Calculated properties

harmonic transition-state theory on optB88-vdW//rev-vdW-DF2 gives the reaction Rh(MeCp)(chd)* → Rh(chd)* + (MeCp)* on Rh(211) precovered with 7.9 O per nm² (1.78 nm² cell, chd: 1,3-cyclohexadiene) (remark: the same calculation in rev-vdW-DF2 missed its lab check on clean surfaces' barriers; the layer rearranges into a higher form than its reference, and a lower one may exist; an adsorbate's ring lies on the surface, and has nearly left its metal; may be too fast, as any rise to the separated fragments isn't counted) a base-10 logarithm of the forward reaction rate constant in s⁻¹ at 200 °C of 11.8, a base-10 logarithm of the forward reaction rate constant in s⁻¹ at 300 °C of 12.1 and a base-10 logarithm of the forward reaction rate constant in s⁻¹ at 400 °C of 12.3.

LAK ΔSCF on r2SCAN geometries predicts that a Zn atom (neighbours O at 1.94, 2.01 and 2.04 Å; H at 1.68 Å; nearest metal In at 2.94 Å; 1.68 Å from the defect) at an O vacancy holding one H (charge -1; as H on metal; the missing O was bonded to 3 In and 1 Zn; nearest metals In at 1.7 Å, Zn at 1.7 Å, In at 2.1 Å, In at 2.5 Å and Ga at 3.6 Å) in InGaZnO4 (amorphous) (remark: not checked against measurements; a learned potential made the glass; it may ionize in a larger cell; metals trap two of the electrons, and in HSE06 such forms are almost never as stable as charge +1; without the cell's charged background, about 0.2 eV higher per unit of positive charge) has a Zn 2p core-level binding energy shift relative to the Zn average in the defect-free film of -0.27 eV.